According to DFT (r2SCAN), O substituting for Sb at the Sb core of a 30° Shockley partial in cubic AlSb (F-43m, cubic) (Burgers vector 1/6⟨112⟩, line along ⟨110⟩, glide plane (111), core structure: glide set, with its core atoms paired along the line, one defect per 17.5 Å of line) (remark: not checked against measurements) has a +1/-1 charge-state transition energy in the bulk crystal, away from the dislocation, referenced to the bulk valence band edge of 0.53 eV.

According to LAK on r2SCAN geometries, an O atom (bonded to 3 Ga; 3.65 Å from the defect) at an O vacancy holding one H (charge -1; as H on metal; the missing O was bonded to 3 Ga; nearest metals Ga at 1.8 Å, Ga at 1.8 Å, Ga at 2.0 Å, Ga at 3.3 Å and Ga at 3.6 Å) in a-In-Ga-O (cation ratio In:Ga = 1:5) (remark: such values missed their lab check; a learned potential made the glass; metals trap two of the electrons, and in HSE06 such forms are almost never as stable as charge +1) has a ¹⁷O QCC (C_Q) of 6.37 MHz.

At the r2SCAN with HSE06 band edges level, Au at an interstitial site in rhombohedral LaAlO3 (remark: a lower state may be missing; a charge may not be stable) shows a zero-phonon line for electron capture in charge state +2 of 3.13 eV, a reorganisation energy λ for electron capture by a centre of charge +2 of 1.40 eV, a ⟨ħω⟩ (e⁻ capture, initial q = +2) of 69 meV, a lower bound on the Huang–Rhys factor S for electron capture in charge state +2 of 20.4, a classical barrier for nonradiative electron capture in the +2 charge state of 0.53 eV and a full width at half maximum of the emission band at 300 K for electron capture at charge +2 of 0.78 eV.

At the hybrid DFT (HSE06) level, Zr on Si's site next to Zr on Si's site in alpha-quartz SiO2 (P3221) (in its lowest form at each charge) (remark: the pair may not be bound; not checked against measurements) shows an E(1+/0) - E_VBM of 0.60 eV.

At the DFT (r2SCAN) level, substitutional Ge neighboring substitutional O in diamond (C) (q = +2) (remark: such values missed their lab check; one k-point can split like atoms by about 0.3 eV) shows an initial-state C 1s BE shift vs. the perfect crystal (avg. of 3 atoms, 2.0 Å from defect center) of 3.87 eV, an initial-state C 1s BE shift vs. the perfect crystal (avg. of 3 atoms, 2.2 Å from defect center) of 0.77 eV, an initial-state C 1s BE shift vs. the perfect crystal (avg. of 6 atoms, 2.6 Å from defect center) of 1.94 eV, an initial-state C 1s BE shift vs. the perfect crystal (avg. of 3 atoms, 3.1 Å from defect center) of 1.78 eV and an initial-state C 1s BE shift vs. the perfect crystal (avg. of 3 atoms, 3.3 Å from defect center) of 1.42 eV.

At the rev-vdW-DF2//r2SCAN+rVV10 level, the reaction SiH2Cl* → SiH2* + Cl* (decomposition of an adsorbed fragment; the group's Cl moves to a surface Ge atom that is three or more bonds from its site, and its Si atom bonds to a surface Ge atom that is two bonds from its site) at the two atoms of one dimer (Ge-SiH2Cl and Ge-Cl) on otherwise adsorbate-free Ge(001)-2×1 at −1.5% in-plane strain (periodic surface cell, 2.48 nm²) (remark: not checked against measurements; the reference surface relaxed to a lower form) shows a reaction energy to the product at the most stable site found of 0.11 eV.

According to PBE0-D3(BJ), the gas-phase reaction Rh(Me-amd)(C2H4)2 + NH3 → Rh(NH2)(C2H4)2 + HMe-amd (Me-amd: N,N'-dimethylacetamidinato) (remark: not checked against measurements) has an entropy change of the reaction at 298 K and 1 bar of 35 J/(mol K).

At the HSE06 on r2SCAN geometries level, InP:Hg (F-43m, [Hg] = 1.2×10²¹ cm⁻³, 6.25% of the In sublattice) (regular array of uncharged dopant atoms, r2SCAN+rVV10-optimized cell of the undoped host, spin-orbit effects omitted) (remark: not checked against measurements) shows a ΔE_V on doping (host-core aligned) of 0.189 eV, a Bloch character retained by the valence band edge of 94 %, a projection of the VBM state onto Hg of 5.0 %, a dopant-induced CB edge shift (host-core reference) of 0.044 eV, a Bloch character retained by the conduction band edge of 100 % and a Hg character of the CBM of 2.4 %.

At the r2SCAN ΔSCF on r2SCAN+rVV10 geometries level, a surface Ru atom (bonded to 9 Ru, and to N of the adsorbate; 1.2 Å below the adsorbate-free surface's top heavy atom) beside intact adsorbed NH on Ru(0001) surface with a 1/4 ML p(2×2) oxygen adlayer in hcp hollow sites (0.99 nm⁻² coverage) shows an E_B(Ru 3d5/2) (E_F = 0, calibrated to one experimental line) of 279.73 eV, a Ru 3d5/2 relative binding energy (substrate line set to zero) of -0.26 eV, a Ru 3d5/2 initial-state shift vs. the substrate line of -0.17 eV and a final-state component of the Ru 3d5/2 CLS (referenced to the substrate line) of -0.09 eV.

According to transition-state theory on RPBE//r2SCAN+rVV10, the etch step (*N)3Si(NH2) + HCl(g) → (*N)2SiCl(NH2) + *NH (HCl breaking the Si-N back bond) on β-Si3N4(10-10) with 4.5 NH2 and 4.5 NH per nm² (1.32 nm² cell) (remark: r2SCAN+rVV10 missed its lab check on barriers; a higher saddle may lie on the way; a proton is already shared or passed in the adsorbed state; the saddle covers only a later part of the step) has a log10 of the forward rate constant (s⁻¹) at 25 °C, starting from the adsorbed reactant of -24.6, a log10 of the forward rate constant (s⁻¹) at 250 °C, starting from the adsorbed reactant of -8.7 and a log10 of the forward rate constant (s⁻¹) at 600 °C, starting from the adsorbed reactant of -0.2.

According to hybrid DFT (HSE06), a V_O–H pair near the SiO2/Al0.25Ga0.75N heterointerface on the polar faces (interface 1, a-SiO2 on the metal face of Al0.25Ga0.75N(0001), 1.0 Å into the SiO2) (remark: one site in one model) has a spin-only total magnetic moment of the supercell, charge state 0 of 1 μ_B, a d_min of the H atom (bond to Al, q = 0) of 1.574 Å, a partial charge of the hydrogen atom from intrinsic atomic orbitals, charge state 0 of -0.20 e and a highest Hirshfeld atomic spin density, on Si, q = 0 of 0.63 μ_B.

At the HISS level, substitutional Te on the O site in α-Al2O3 (total magnetization (μB): 1 for q = +3, 0 for q = +2, metastable minimum for q = +2) (remark: one charge is never the lowest (negative U)) shows a ΔQ (+3/+2) of 3.25 amu^½ Å and a largest atomic displacement between the +3 and +2 charge states of 0.24 Å.

At the LAK on r2SCAN geometries level, an O atom (bonded to 2 In and 2 Zn; 2.77 Å from the defect) at an O vacancy with two H 4.3 Å away (charge 0; as two H on metals; the missing O was bonded to 4 In; the metals nearest to the vacant site are In at 2.2 Å, In at 2.7 Å, In at 2.7 Å, In at 2.9 Å and Zn at 3.0 Å) in amorphous In-Zn oxide (In:Zn = 1:2) (remark: such values missed their lab check; a learned potential made the glass; includes a lasting rearrangement of the glass) shows a ¹⁷O QCC (C_Q) of 2.12 MHz.

According to r2SCAN+rVV10, the reaction Si-O + H2S → Si-SH + H-O of one molecule with one Si-O bond in Si36F8O68 model of FSG (SiOF) containing 7 atom % F (reactant complex, one 1.63 Å Si–O bond chosen for a low-energy product, attacked Si bonded to 4 O, leaving O bonded to 2 Si at 128° to the reacting bond) (remark: the glass is a bond-switching model) has a Si–O distance for the scissile bond (attacked to departing atom) of 1.63 Å, a Si–S distance (attacked atom to the molecule's S) of 3.77 Å, a distance d(S–H) between the molecule's S and the H being transferred of 1.33 Å and a leaving O–transferred H separation of 3.48 Å.

At the DFT (r2SCAN) level, an O atom (bonded to 4 In; 3.78 Å from the defect) at interstitial H (charge -1; as a hydroxyl; nearest metals In at 2.5 Å, In at 2.6 Å, In at 2.7 Å, In at 2.9 Å and In at 3.0 Å) in In2O3 in the amorphous phase (remark: not checked against measurements; a learned potential made the glass; it may ionize in a larger cell; metals trap two of the electrons, and in HSE06 such forms are almost never as stable as charge +1; without the cell's charged background, about 0.2 eV higher per unit of positive charge; with the core hole its sign may differ) shows an initial-state O 1s core-level binding energy shift relative to the O average in the defect-free film of 0.41 eV and an initial-state O 1s core-level binding energy shift relative to the same atom in the defect-free structure of 0.06 eV.

According to DFT (LDA), antipolar orthorhombic Pbca HfO2 with cation fractions of 6.25% aluminum and 6.25% niobium (Hf28Al2Nb2O64 SQS supercell, one configuration, matched to the polar phase's (001) plane at -2% biaxial strain, own lowest-energy orientation) (remark: not checked against measurements) has a ΔE relative to the polar Pca2_1 film of -23.3 meV per formula unit.

At the HSE06 on r2SCAN geometries level, Cu_Ga at a c-type screw threading dislocation in hexagonal GaN (P63mc, hexagonal) (screw dislocation, b = [0001], line parallel to b, lowest-energy core configuration found, 1 defect per 10.4 Å of dislocation length) (remark: not checked against measurements) shows a -1/-2 charge-state transition energy in the bulk crystal, away from the dislocation, referenced to the bulk valence band edge of 2.94 eV.

According to HSE06-D3(BJ)//r2SCAN+rVV10, the etch step (*Si)Si(OH)3 + HF(g) → *SiH + SiF(OH)3(g) (HF breaking the last Si-Si back bond; once the site has reacted with 2 H2O) on H-Si(110) surface with each top Si atom singly terminated (supercell cross-section 1.25 nm²) (remark: not checked against measurements) has a pre-reaction adsorption energy (negative = favorable) of -0.47 eV.

At the DFT (r2SCAN) level, Sn at the Mo(110)/β-Si3N4(0001) coincidence interface (one impurity atom per 1.05 nm², near-coincidence match of 15:2 surface cells, in-plane rotation 19.5°, misfit accommodated by straining Si3N4 3.6% and 1.5%) (remark: this method missed its lab check; an idealized interface, with no sites tried inside the Si3N4; the fracture surfaces are metastable; the parted face has a broken bond, near which the guest sits; includes a transfer of charge that parted faces wouldn't have) shows a Rice-Wang change in work of separation per solute atom, solute on the Si3N4 fracture surface (negative if embrittling) of -1.41 eV and a change in Griffith work of interfacial separation due to the solute, per unit area, solute on the Si3N4 free surface after cleavage of -0.21 J/m2.

According to r2SCAN+rVV10, a surface Ir atom (bonded to 9 Ir, and to Br and Ti of the adsorbate; 1.2 Å below the adsorbate-free surface's top heavy atom) beside intact adsorbed TiBr4 on Ir(111)-(2×2) with 0.25 ML of O in fcc sites (0.98 nm⁻² coverage) (remark: at best metastable, as a reacted form is lower; a bond of the surface opens) has a smallest bond length d(Ir–Ir) of 2.68 Å, a largest bond length d(Ir–Ir) of 2.82 Å, an iridium–bromine bond distance to the adsorbate of 2.59 Å and an iridium–titanium bond distance to the adsorbate of 3.24 Å.

According to hybrid DFT (HSE06), substitutional Mo on the Si site in 4H-SiC (4H polytype, charge +1, spin 1/2, on the quasi-cubic site of Si, about Cs symmetry, nucleus: Mo with 4 C at 1.97 to 2.01 Å, part of the defect and with the most spin) (remark: transition-metal guests' couplings missed their lab check; the orbital term is left out, and may be large) has a smallest-magnitude principal value of the ⁹⁵Mo hyperfine tensor of 30.3 MHz, a ⁹⁵Mo principal hyperfine coupling constant of intermediate magnitude of 30.3 MHz, a largest-magnitude principal component of the molybdenum-95 hyperfine interaction of 110 MHz and a core spin-polarisation contribution to A_iso(⁹⁵Mo) of 15.7 MHz.

According to HSE06 on r2SCAN geometries, an H atom (of a hydroxyl; nearest O at 0.993 and 1.86 Å; its O has Zn at 1.99 Å (which has 4 O), Zn at 1.99 Å (3 O), Zn at 2.25 Å (4 O)) at an O vacancy holding two H (charge +2; as one H on metal and a hydroxyl; the missing O was bonded to 4 Zn; nearest metals Zn at 1.9 Å, Zn at 1.9 Å, Zn at 2.1 Å, Zn at 3.2 Å and Zn at 3.4 Å) in a-In-Zn-O (cation ratio In:Zn = 1:3) (remark: such values missed their lab check, which had only other elements; a learned potential made the glass) has a ²H quadrupolar coupling constant (C_Q) of 0.216 MHz and an electric field gradient asymmetry parameter of 0.04.

According to CCSD(T)//ωB97X-D3(BJ), the gas-phase ion-pair formation e⁻ + NbFCl4 → NbFCl3⁺ + Cl⁻ + e⁻ (remark: not checked against measurements; some of this molecule's thresholds have a large triples correction) has a 0 K thermochemical threshold energy of 7.40 eV.

According to DD-r2SCAN, substitutional Os on the Mg site in periclase (MgO) (M_tot = 0 μ_B at q = 0, M_tot = 1 μ_B at q = -1) (remark: such barriers missed their lab check, and real ones can be far lower) has a classical thermal barrier for electron capture from the 1D configuration-coordinate model, starting charge state 0 of 0.12 eV.